Calculated properties

HSE06 predicts that NaCaGeTeSe2 in C2/m has a calculated energy gap of 2.8 eV.

r²SCAN gives the (11-21) surface of CaNi2Rh3 in P6/mmm (no spin) a WF of 4.3 eV.

RPBE predicts that the (001) face of Cu14 Ni2 Te15 in Pm (slab: large) has a RPBE adsorption energy of H of -0.24 eV, a RPBE adsorption energy of S of -1.17 eV and a RPBE adsorption energy difference E_ads(H) − E_ads(S) of 0.92 eV.

r2SCANh predicts that Cu16Cd8GeSi8Te7S24 in Cm has a net magnetic moment μ of 0.0 μB/atom.

r2SCAN+rVV10 predicts that the (30-1) face of Cu1 Pt2 in C2/m has a γ_surf of 2.0 J m-2.

G₀W₀@r2SCAN predicts that La4 Nd2 O9 in C2/m (remark: 4f levels left out) has a calculated G0W0 band gap of 5.79 eV.

r²SCAN gives the (20-1) face of C4 O1 Sc6 in C2/m a WF of 2.5 eV.

r2SCAN+rVV10 predicts that Cs2 Na1 Ta1 Te4 in I-42m has a D_calc of 5.01 g/cc, a formation energy ΔEcp relative to the most competing phases of 40 meV per atom and a cohesive energy of 3.55 eV atom⁻¹.

r²SCAN gives Rb2ClF·2H2O in Pmm2 a D_calc of 2.48 g/cc, a formation energy ΔEcp relative to the most competing phases of 37 meV per atom and a cohesive energy of 3.49 eV atom⁻¹.

the study of a defect (r2SCAN, against HSE06's band edges, with one trapped carrier's self-interaction removed) gives a K-on-Ba substitution (K_{Ba}) in Ba4 O6 Zr1 in R-3c a defect formation energy E_f (EF at midgap, most favorable chemical potentials) of -1.33 eV.

r²SCAN predicts that N1 Pt2 Re2 in P6_3/mmc has a D_calc of 19.89 g/cc, a formation energy ΔEcp relative to the most competing phases of 228 meV per atom, a cohesive energy of 6.19 eV atom⁻¹ and a total DOS at the Fermi energy of 0.67 per eV per atom.

r²SCAN predicts that the (112) surface of Ba2AgSi3 in Fddd has a γ_surf of 0.7 J m-2.